First-principles data

Compound  Space group  Functional  Remark  E_surf [J/m^2]
Zr₅Te₆(101̄1) slab  P3̄m1, trigonal  DFT (PBEsol)  -  0.78
Fe₁₃Ge₂(100) slab  C2/m, monoclinic  r2SCAN meta-GGA  -  2.14
CaSn₄Te₅(112) slab  I4/mmm, tetragonal  r2SCAN+rVV10  perhaps lowered by a distortion  0.37
UIr₃B₂(303̄1) slab  P6/mmm, hexagonal  r2SCAN meta-GGA  -  2.15
Y₃CSb(100) slab  P4/mbm, tetragonal  r2SCAN+rVV10  -  1.21
CaCu₃Mn₂Ru₂O₁₂(110) slab  Pn3̄, cubic  r2SCAN meta-GGA  -  1.41
Y₅AlTe₄(310) slab  I4/m, tetragonal  r2SCAN meta-GGA  -  0.53
Mn₃WO₆(011̄2) slab  R3̄, rhombohedral  r2SCAN+U  -  0.92